{"compound": "(11-21)-oriented ZrPtGa surface", "space_group": "#190", "method": "r²SCAN", "E_surf [J/m²]": 1.92}
{"compound": "Cu₃FeS₄", "space_group": "#121", "method": "r²SCAN", "volume [Å^3/atom]": 17.6}
{"compound": "Mn₂Co₃Al", "space_group": "#65", "method": "r²SCAN", "vF (rms) [10⁵ m/s]": 3.67, "ωp,a [eV]": 3.80, "ħω_p,b [eV]": 2.37, "ħω_p,c [eV]": 3.62}
{"compound": "magnesium indium selenide", "space_group": "#166", "method": "HSE06+D3", "calculated Eg [eV]": 1.39}
{"compound": "(001)-oriented La₄Ni₂Ru surface", "space_group": "#122", "system": "spin polarisation off", "method": "r²SCAN+rVV10", "E_surf [J/m²]": 0.99}
{"compound": "LaIn4", "space_group": "Imma", "system": "(100) surface", "method": "r²SCAN", "E_surf [J/m²]": 0.68}
{"compound": "Cu2ZnSiTe4", "space_group": "I-42m", "method": "HSE06+D3", "volume [Å^3/atom]": 25.5}
{"compound": "TiTaSe₄", "space_group": "#10", "method": "optB86b-vdW", "volume [Å^3/atom]": 21.8}